Calculated properties

gas-phase dissociative ionization e⁻ + BMe(OH2) → B(OH2)⁺ + CH3 + 2 e⁻ by ωB97M-V//ωB97X-D3(BJ) (remark: not checked against measurements) → thermochemical threshold at 0 K 10.10 eV
gas-phase dissociative electron attachment e⁻ + ZnH(NEtMe) → ZnH⁻ + NEtMe by r²SCAN-D4//ωB97X-D3(BJ) (remark: not checked against measurements) → thermochemical threshold at 0 K 2.06 eV
gas-phase ion-pair formation e⁻ + MeNHNH2 → NHMe⁺ (rearranged) + NH2⁻ + e⁻, parent molecule: methylhydrazine by r²SCAN-D4//ωB97X-D3(BJ) (remark: not checked against measurements) → thermochemical threshold at 0 K 8.03 eV
gas-phase dissociative electron attachment e⁻ + SiMe(NCO) → SiMe + NCO⁻ by CCSD(T)//ωB97X-D3(BJ) (remark: not checked against measurements) → thermochemical threshold at 0 K 1.24 eV
dissociative electron attachment to gas-phase InCl2(NSi2H6) forming NSi2H6⁻ and InCl2 by CCSD(T)//ωB97X-D3(BJ) (remark: not checked against measurements) → thermochemical threshold at 0 K 0.33 eV
the gas-phase dissociative ionization e⁻ + BrF2 → BrF⁺ + F + 2 e⁻ by B2GP-PLYP-D3(BJ)//ωB97X-D3(BJ) (remark: not checked against measurements) → thermochemical threshold at 0 K 12.86 eV
the gas-phase dissociative ionization e⁻ + In(NHMe)3 → In(NHMe)2 + NHMe⁺ (rearranged) + 2 e⁻ by B2GP-PLYP-D3(BJ)//ωB97X-D3(BJ) (remark: not checked against measurements) → thermochemical threshold at 0 K 8.61 eV
gas-phase dissociative electron attachment e⁻ + GeH2(iPr) → GeH2⁻ + iPr by PBE0-D3(BJ)//ωB97X-D3(BJ) (remark: not checked against measurements) → thermochemical threshold at 0 K 0.73 eV
gas-phase dissociative ionization e⁻ + ZnEt(NMe2) → Zn(NMe2) + C2H5⁺ + 2 e⁻ by r²SCAN-D4//ωB97X-D3(BJ) (remark: not checked against measurements) → thermochemical threshold at 0 K 11.01 eV
gas-phase dissociative electron attachment e⁻ + SnMe2(OMe) → SnMe(OMe) + CH3⁻ by PBE0-D3(BJ)//ωB97X-D3(BJ) (remark: not checked against measurements) → thermochemical threshold at 0 K 1.35 eV
gas-phase dissociative electron attachment e⁻ + Te(SMe)2 → Te(SMe)⁻ + SMe by PBE0-D3(BJ)//ωB97X-D3(BJ) (remark: not checked against measurements) → thermochemical threshold at 0 K 0.27 eV
gas-phase dissociative ionization e⁻ + PH2Et → PHEt⁺ (rearranged) + H + 2 e⁻ by ωB97M-V//ωB97X-D3(BJ) (remark: not checked against measurements) → thermochemical threshold at 0 K 11.28 eV
gas-phase dissociative electron attachment e⁻ + Nb(NtBu)F → Nb(NtBu)⁻ + F by B2GP-PLYP-D3(BJ)//ωB97X-D3(BJ) (remark: not checked against measurements; spin-contaminated) → thermochemical threshold at 0 K 5.27 eV
gas-phase dissociative ionization e⁻ + CrCp → Cr⁺ + Cp + 2 e⁻ by ωB97M-V//ωB97X-D3(BJ) (remark: not checked against measurements) → thermochemical threshold at 0 K 9.27 eV
gas-phase dissociative ionization e⁻ + SnF4(NMe3) → SnF3(NMe3) + F⁺ + 2 e⁻ by PBE0-D3(BJ)//ωB97X-D3(BJ) (remark: not checked against measurements) → thermochemical threshold at 0 K 22.07 eV
the gas-phase dissociative electron attachment e⁻ + Ir(hfac)(C2H4)2 → Ir(C2H4)2 + hfac⁻, hfac: hexafluoroacetylacetonato by B2GP-PLYP-D3(BJ)//ωB97X-D3(BJ) (remark: not checked against measurements) → thermochemical threshold at 0 K 0.23 eV
gas-phase dissociative ionization e⁻ + MoCl4(OiPr) → MoCl3(OiPr) + Cl⁺ + 2 e⁻ by r²SCAN-D4//ωB97X-D3(BJ) (remark: not checked against measurements) → thermochemical threshold at 0 K 15.66 eV
gas-phase dissociative ionization e⁻ + Al(CH2tBu)Cl2 → AlCl2⁺ + CH2tBu + 2 e⁻ by ωB97M-V//ωB97X-D3(BJ) (remark: not checked against measurements) → thermochemical threshold at 0 K 11.28 eV
gas-phase dissociative electron attachment e⁻ + iPrCpH → C8H11 (SMILES C[C](C)C1=CC=CC1) + H⁻, parent molecule: 1-isopropylcyclopentadiene by B2GP-PLYP-D3(BJ)//ωB97X-D3(BJ) (remark: not checked against measurements; spin-contaminated) → thermochemical threshold at 0 K 2.74 eV
the gas-phase dissociative electron attachment e⁻ + Zr(NH2)(NMe2) → Zr(NMe2) + NH2⁻ by PBE0-D3(BJ)//ωB97X-D3(BJ) (remark: not checked against measurements; a ground state's spin is unsure) → thermochemical threshold at 0 K 3.79 eV
NbF2⁻ + O dissociation channel of electron attachment to an isolated NbOF2 molecule by r²SCAN-D4//ωB97X-D3(BJ) (remark: not checked against measurements) → thermochemical threshold at 0 K 6.66 eV
gas-phase electron–WCl2Br2 collision process yielding the WCl2Br⁺ fragment ion, a neutral Br atom and 2 free electrons by r²SCAN-D4//ωB97X-D3(BJ) (remark: not checked against measurements; a ground state's spin is unsure) → thermochemical threshold at 0 K 11.42 eV
MoF⁻ + OH channel of dissociative attachment to MoF(OH) in the gas phase by r²SCAN-D4//ωB97X-D3(BJ) (remark: not checked against measurements; a ground state's spin is unsure) → thermochemical threshold at 0 K 3.50 eV
gas-phase dissociative electron attachment e⁻ + ZnMe(CF3) → ZnMe⁻ + CF3 by B2GP-PLYP-D3(BJ)//ωB97X-D3(BJ) (remark: not checked against measurements) → thermochemical threshold at 0 K 2.38 eV
gas-phase dissociative ionization e⁻ + TeH(NMe2) → Te(NMe2)⁺ + H + 2 e⁻ by r²SCAN-D4//ωB97X-D3(BJ) (remark: not checked against measurements) → thermochemical threshold at 0 K 9.86 eV
gas-phase dissociative ionization e⁻ + tBu-dad → (CH3)3CNCH⁺ + (CH3)3CNCH + 2 e⁻, parent molecule: 1,4-di-tert-butyl-1,4-diazabutadiene by r²SCAN-D4//ωB97X-D3(BJ) → thermochemical threshold at 0 K 9.67 eV
the gas-phase dissociative electron attachment e⁻ + GaCl2(dmae) → GaCl(dmae) + Cl⁻, dmae: 2-dimethylaminoethoxo by B2GP-PLYP-D3(BJ)//ωB97X-D3(BJ) (remark: not checked against measurements) → thermochemical threshold at 0 K 1.06 eV
the gas-phase dissociative electron attachment e⁻ + GaMe(vinyl) → GaMe + C2H3⁻ by r²SCAN-D4//ωB97X-D3(BJ) (remark: not checked against measurements) → thermochemical threshold at 0 K 1.30 eV
RuF2Cl⁻ + F dissociation channel of electron attachment to an isolated RuF3Cl molecule by ωB97M-V//ωB97X-D3(BJ) (remark: not checked against measurements; a ground state's spin is unsure) → thermochemical threshold at 0 K -0.22 eV
gas-phase dipolar dissociation e⁻ + FeF → Fe⁺ + F⁻ + e⁻ by PBE0-D3(BJ)//ωB97X-D3(BJ) (remark: not checked against measurements; a ground state's spin is unsure) → thermochemical threshold at 0 K 9.20 eV
YCl3⁻ + NH3 channel of dissociative attachment to YCl3(NH3) in the gas phase by B2GP-PLYP-D3(BJ)//ωB97X-D3(BJ) (remark: not checked against measurements) → thermochemical threshold at 0 K -0.01 eV
dissociative ionization of gaseous Si(SiH3)F3 into Si(SiH3)F2 + F⁺ + 2 e⁻ by electron impact by CCSD(T)//ωB97X-D3(BJ) (remark: not checked against measurements) → thermochemical threshold at 0 K 24.23 eV